Calculated properties

According to r²SCAN+rVV10, (Mg, Sb) co-doped rutile TiO2 with 1 Mg and 2 Sb on Ti sites in 8 formula units (energetically preferred among the configurations studied, free of stress, space group No. 44 (Imm2), a ≤ b (ideal rutile host axes)) (remark: not checked against measurements; undoped rutile TiO2 comes out much too soft; includes local shifts around the defects) has an avg. Ti polar shift ∥ a of 0.000 angstrom, a polar displacement parallel to b averaged over titanium sites of 0.000 angstrom and an avg. Ti polar shift ∥ c of 0.036 angstrom.
At the DFT-LDA level, (Al, Ta) co-doped rutile TiO2 with 1 Al and 1 Ta on Ti sites in 8 formula units (coherent epitaxial (101) film on IrO2, most stable of the arrangements tested, P1 structure, in the ideal rutile frame) (remark: not checked against measurements; for one orientation of the dopants; undoped rutile TiO2 comes out much too soft; includes local shifts around the defects) shows an avg. Ti polar shift ∥ a of 0.016 angstrom, a polar displacement parallel to b averaged over titanium sites of 0.015 angstrom, an avg. Ti polar shift ∥ c of 0.033 angstrom and an ionic polarisation (point-charge model, formal valences) of 6.7 μC cm⁻².
According to r²SCAN+rVV10, rutile TiO2 with 1 Ti replaced by Zr in a supercell of 8 formula units (monoclinic Cm structure, (110) film constrained to the SnO2 lattice, directions refer to the ideal rutile cell, taking a ≤ b) (remark: not checked against measurements; functionals give different space groups; for one orientation of the dopants; undoped rutile TiO2 comes out much too soft; includes local shifts around the defects) has an avg. Ti polar shift ∥ a of 0.021 angstrom, a polar displacement parallel to b averaged over titanium sites of 0.021 angstrom and an avg. Ti polar shift ∥ c of 0.123 angstrom.
According to DFT-LDA, rutile TiO2 codoped with 1 La_Ti and 1 F_O per 8 f.u. (most stable ordering identified (P1), optimized at zero stress, undistorted rutile axes labeled so that a ≤ b) (remark: not checked against measurements; the rutile cell is partly reconstructed; undoped rutile TiO2 comes out much too soft; includes local shifts around the defects) has an avg. Ti polar shift ∥ a of 0.036 angstrom, a polar displacement parallel to b averaged over titanium sites of 0.038 angstrom and an avg. Ti polar shift ∥ c of 0.003 angstrom.
According to DFT-LDA, Ruddlesden-Popper Sr4Ti3O10 ((001) film at +2% biaxial strain, space group Aea2, the ideal Ruddlesden-Popper cell's axes a ≤ b) (remark: not checked against measurements) has an avg. Ti polar shift ∥ a of 0.074 angstrom, a polar displacement parallel to b averaged over titanium sites of 0.074 angstrom and an avg. Ti polar shift ∥ c of 0.000 angstrom.
According to r²SCAN+rVV10, perovskite-phase BaTiO3 with Hf occupying 1 of the Ti sites in 8 formula units (R3m, stress-free, axes a_pc ≤ b_pc ≤ c_pc) (remark: not checked against measurements; includes local shifts around the defects) has an avg. Ti polar shift ∥ a of 0.105 angstrom, a polar displacement parallel to b averaged over titanium sites of 0.105 angstrom and an avg. Ti polar shift ∥ c of 0.105 angstrom.
At the r²SCAN+rVV10 level, SrTiO3 (perovskite, 8 f.u. cell, 1 La in place of Sr, 1 Sc in place of Ti) (one quasi-random cell, stress-free, space group R3, pseudocubic axes a ≤ b ≤ c) (remark: not checked against measurements; omits the quantum motion that keeps real SrTiO3 non-polar; includes local shifts around the defects) shows an avg. Ti polar shift ∥ a of 0.051 angstrom, a polar displacement parallel to b averaged over titanium sites of 0.051 angstrom and an avg. Ti polar shift ∥ c of 0.051 angstrom.
At the r²SCAN+rVV10 level, (Zn, Ta) co-doped rutile TiO2 with 2 Zn and 4 Ta on Ti sites in 12 formula units (lowest arrangement found, stress-free, space group Cmm2, the ideal rutile cell's axes a ≤ b) (remark: not checked against measurements; undoped rutile TiO2 comes out much too soft; includes local shifts around the defects) shows an avg. Ti polar shift ∥ a of 0.000 angstrom, a polar displacement parallel to b averaged over titanium sites of 0.000 angstrom, an avg. Ti polar shift ∥ c of 0.049 angstrom and an ionic polarisation (point-charge model, formal valences) of 4.8 μC cm⁻².
According to DFT (PBEsol), Ruddlesden-Popper Sr2TiO4 with Sr-site Ca substitution (x = 2/4 per formula unit) (lowest arrangement found, stress-free, space group Cm, the ideal Ruddlesden-Popper cell's axes a ≤ b) (remark: not checked against measurements; its symmetry isn't settled; includes local shifts around the defects) has an avg. Ti polar shift ∥ a of 0.000 angstrom, a polar displacement parallel to b averaged over titanium sites of 0.004 angstrom, an avg. Ti polar shift ∥ c of 0.008 angstrom and an ionic polarisation (point-charge model, formal valences) of 0.7 μC cm⁻².
At the DFT (PBEsol) level, Al-substituted rutile TiO2 (8-f.u. supercell, 2 Al_Ti, 1 oxygen vacancy) (most stable configuration found, (001)-oriented film, 0% in-plane biaxial strain, Cm symmetry, axes of the ideal rutile cell, a ≤ b) (remark: not checked against measurements; undoped rutile TiO2 comes out much too soft; includes local shifts around the defects) shows an avg. Ti polar shift ∥ a of 0.043 angstrom, a polar displacement parallel to b averaged over titanium sites of 0.043 angstrom, an avg. Ti polar shift ∥ c of 0.045 angstrom and an ionic polarisation (point-charge model, formal valences) of 13.7 μC cm⁻².
According to DFT-LDA, anatase TiO2:In,Cl (2 In replacing Ti, 2 Cl replacing O, 8-formula-unit cell) (lowest-energy arrangement identified, unstressed, Cm, a ≤ b in the ideal anatase setting) (remark: not checked against measurements; the anatase cell is probably only metastable; includes local shifts around the defects) has an avg. Ti polar shift ∥ a of 0.000 angstrom, a polar displacement parallel to b averaged over titanium sites of 0.252 angstrom, an avg. Ti polar shift ∥ c of 0.018 angstrom and an ionic polarisation (point-charge model, formal valences) of 27.3 μC cm⁻².
According to r²SCAN+rVV10, (Sc, P) co-doped rutile TiO2 with 1 Sc and 1 P on Ti sites in 8 formula units (lowest-energy config. found, stress = 0, SG Cm, ideal rutile axes, a ≤ b) (remark: not checked against measurements; undoped rutile TiO2 comes out much too soft; includes local shifts around the defects) has an avg. Ti polar shift ∥ a of 0.030 angstrom, a polar displacement parallel to b averaged over titanium sites of 0.030 angstrom and an avg. Ti polar shift ∥ c of 0.029 angstrom.
According to r²SCAN+rVV10, perovskite-phase SrTiO3 with Ca occupying 4 of the Sr sites in 8 formula units (stress-free Pmm2 phase, one quasi-random configuration, a ≤ b ≤ c in the pseudocubic frame) (remark: not checked against measurements; the perovskite cell's tilts and polarity may come from its cation order; omits the quantum motion that keeps real SrTiO3 non-polar; includes local shifts around the defects) has an avg. Ti polar shift ∥ a of 0.000 angstrom, a polar displacement parallel to b averaged over titanium sites of 0.000 angstrom and an avg. Ti polar shift ∥ c of 0.159 angstrom.
According to r²SCAN+rVV10, anatase TiO2:In,H (1 In replacing Ti, 1 interstitial H, 8-formula-unit cell) (lowest-energy arrangement identified, unstressed, Cm, a ≤ b in the ideal anatase setting) (remark: not checked against measurements; includes local shifts around the defects) has an avg. Ti polar shift ∥ a of 0.020 angstrom, a polar displacement parallel to b averaged over titanium sites of 0.000 angstrom, an avg. Ti polar shift ∥ c of 0.010 angstrom and an ionic polarisation (point-charge model, formal valences) of 1.1 μC cm⁻².
According to DFT-LDA, Al-substituted rutile TiO2 (8-f.u. supercell, 2 Al_Ti, 1 oxygen vacancy) (energetically preferred among sampled configurations, (110) thin film coherent with IrO2, Cm structure, axes a ≤ b of the rutile parent cell) (remark: not checked against measurements; undoped rutile TiO2 comes out much too soft; includes local shifts around the defects) has an avg. Ti polar shift ∥ a of 0.030 angstrom, a polar displacement parallel to b averaged over titanium sites of 0.030 angstrom and an avg. Ti polar shift ∥ c of 0.150 angstrom.
According to DFT-LDA, Mg-substituted rutile TiO2 (8-f.u. supercell, 1 Mg_Ti, 1 oxygen vacancy) (most stable configuration found, (110)-oriented film, 0% in-plane biaxial strain, Cm symmetry, axes of the ideal rutile cell, a ≤ b) (remark: not checked against measurements; for one orientation of the dopants; undoped rutile TiO2 comes out much too soft; includes local shifts around the defects) has an avg. Ti polar shift ∥ a of 0.004 angstrom, a polar displacement parallel to b averaged over titanium sites of 0.004 angstrom and an avg. Ti polar shift ∥ c of 0.094 angstrom.